Computed values

crystal, space group, system, method, remark, result
PtAl3, "Pnma, #62", -, mBEEF, doubtful, density of states within about 0.4 eV of the Fermi energy 0.236 states/eV per atom
Sc4Au3Sn, "R-3m, #166", -, DFT (LDA), -, density of states within about 0.4 eV of the Fermi energy 0.854 states/eV per atom
Rh5SiGe2, "Pmc21, #26", -, DFT-PBEsol, -, density of states within about 0.4 eV of the Fermi energy 0.515 states/eV per atom; ω_max(Γ) of the simulation cell 362.8 1/cm; alloy formation enthalpy from the Pbam parent compounds Rh5Si3 and Rh5Ge3 12.63 meV per atom
Ba3SbO6, "R-3, #148", -, r2SCAN-L, -, density of states within about 0.4 eV of the Fermi energy 0.827 states/eV per atom
Ta3Mo, "I4/mmm, #139", -, TM, -, density of states within about 0.4 eV of the Fermi energy 1.080 states/eV per atom
Zr4CoPt, "P4/mcc, #124", -, DFT-PBEsol, -, density of states within about 0.4 eV of the Fermi energy 1.157 states/eV per atom; Voigt–Reuss–Hill shear modulus 33.65 GPa; Young's modulus E in the Hill approximation 93.52 GPa; elastic modulus C11 194.0 GPa; elastic modulus C12 150.3 GPa; elastic modulus C13 91.52 GPa
Ba7Al4Ge9, "Fmm2, #42", -, r2SCAN+SOC, -, density of states within about 0.4 eV of the Fermi energy 0.302 states/eV per atom
MnFeSi2, Fm-3m, "Ga substituting for Si, 1 in 16", DFT-PBEsol, -, density of states within about 0.4 eV of the Fermi energy 0.787 states/eV per atom
Ag3Cu4, "P1, #1", "neutral vacancy on the copper sublattice (next to 5 Ag and 7 Cu), 35-atom simulation cell", DFT (r2SCAN), -, density of states within about 0.4 eV of the Fermi energy 0.282 states/eV per atom
HfV3O8, Cm, "neutral V vacancy (site 1 of 3), 36-atom cell", DFT (r2SCAN), -, density of states within about 0.4 eV of the Fermi energy 0.093 states/eV per atom; spin polarization P close to the Fermi level 78.73 %; total spin magnetic moment of the cell 4 Bohr magnetons; largest local spin magnetic moment μ_spin 0.845 Bohr magnetons
Sr2Pt3AgSn4, "P-4m2, #115", -, DFT-PBEsol, -, density of states within about 0.4 eV of the Fermi energy 0.459 states/eV per atom
Y5InGa2, Fmmm, -, hybrid DFT (HSE06), -, density of states within about 0.4 eV of the Fermi energy 0.635 states/eV per atom
Cu4In3Sn, "Pmm2, #25", "mercury-for-indium substitution (site 2 of 3), 1 out of 12", DFT-PBEsol, -, density of states within about 0.4 eV of the Fermi energy 0.310 states/eV per atom
Pt2Al3, "P-3m1, #164", "tungsten-for-platinum substitution, 1 out of 18", DFT-PBEsol, -, density of states within about 0.4 eV of the Fermi energy 0.297 states/eV per atom
Mg4Pd5Cu, "P4/mmm, #123", "gold-for-palladium substitution (next to 4 Cu, 4 Mg and 6 Pd), 1 out of 20", DFT-PBEsol, -, density of states within about 0.4 eV of the Fermi energy 0.308 states/eV per atom
L12 TaRh3, -, "rhenium-for-tantalum substitution, 1 out of 8", DFT (r2SCAN), -, density of states within about 0.4 eV of the Fermi energy 0.578 states/eV per atom